the reaction chain-C6* → CCCC* + C2* on Ru(0001), chain-C6: a chain of bare carbon atoms; r²SCAN+rVV10//rev-vdW-DF2 (remark: the same calculation in rev-vdW-DF2 missed its lab check); activation energy (Ea) relative to the adsorbed reactant state 1.38 eV